Simulation summary

Within r2SCAN meta-GGA, Ba3Mn2O5 (space group Immm, no. 71) (remark: not the ground state) is found to have a volume of 16.4 Å³/atom.